Calculated properties

r2SCAN+rVV10 predicts that Cd2Ca3As2S2 (R-3m) has a net magnetic moment of 0.0 μB/atom.
r2SCAN predicts that FeTiSb (P4/nmm) has a density of 7.03 g/cm³, an energy above competing phases of 51 meV/atom, a cohesive energy of 4.28 eV/atom and a states at Fermi level of 0.44 per eV per atom.
r2SCAN+U gives Ta4Cu3O12 (C2/m) a largest atomic moment of 0.33 μB, a magnetisation of 0.00 T and a lead of parallel spins over the best other order of -2 meV per magnetic atom.
r2SCAN gives a (211)-oriented surface of BeGe2B2O8 (I41/acd) a surface energy of 1.2 J/m2.
PBEsol predicts that Sn5Sb6 (R-3m) has a bulk modulus of 50 GPa.
r2SCAN predicts that TiSi5O12 (P2) has a bulk modulus of 31 GPa.
r2SCAN gives Hf5As2N4 (R-3m) a volume of 15 Å³/atom.
r2SCAN+rVV10 with independent particles and HSE06's gap, where absorption reaches 1 per μm predicts that RbSbS3 (P21) (gap: HSE06, wavelength: 589, thickness: 500) (remark: by direct transitions alone, 0.19 eV above the indirect gap) has a photon energy at which absorption reaches 1 per μm of 2.68 eV.
r2SCAN gives Al9Fe2Ac (P6/mmm) a density of 4.57 g/cm³, an energy above competing phases of -7 meV/atom, a cohesive energy of 4.06 eV/atom and a states at Fermi level of 0.36 per eV per atom.
r2SCAN gives Pb2SbF7 (Fmm2) a formation energy of -2.5 eV/atom.
r2SCAN predicts that CsCl-type CoHf has a mean energy of a set of vacancies of 2.25 eV.
r2SCAN gives VW4Bi (P4/nmm) a bulk modulus of 100 GPa.